In the lab, BaSe (Fm-3m) shows a smallest direct gap of 3.66 eV (NaCl type, single crystal, 2 K, direct gap at X point). HSE06+D3 predicts that B1 barium selenide has a calculated smallest direct band-gap energy Eg,dir of 2.95 eV.

an optimally tuned hybrid with spin-orbit coupling predicts that monoclinic thallium gallium diselenide (on the r2SCAN+rVV10 structure) has a calculated smallest direct band-gap energy Eg,dir of 2.00 eV.

DFT-HSE06 gives strontium hydroxide (Sr(OH)2) in Pnma a calculated smallest direct band-gap energy Eg,dir of 6.00 eV.

evGW0 predicts that boron antimonide (BSb) in F-43m (on the r2SCAN structure) has a calculated smallest direct band-gap energy Eg,dir of 3.40 eV.

Measurements on I (Cmce) find a band gap of 1.25 eV. B3LYP predicts that orthorhombic I in Cmce (on the r2SCAN+rVV10 structure) (remark: it relaxed far from the starting structure) has a calculated smallest direct band-gap energy Eg,dir of 2.34 eV.

DFT-HSE06 gives dolomite (calcium magnesium carbonate) a calculated smallest direct band-gap energy Eg,dir of 7.71 eV.

As measured, TiS3 (P21/m) has a band gap of 1.3 eV. DD-RSH-CAM gives titanium trisulfide (TiS3) in P2_1/m (on the r2SCAN+rVV10 structure) a calculated smallest direct band-gap energy Eg,dir of 1.20 eV.

r²SCAN0 gives chromium hexacarbonyl (CrC6O6) in Pnma a calculated smallest direct band-gap energy Eg,dir of 5.78 eV.